K3NbO2S2 [Fmm2] | MACE-MPA-0 (machine-learned potential) (remark: without LO-TO splitting) | highest-frequency Γ mode without LO–TO splitting 800 cm⁻¹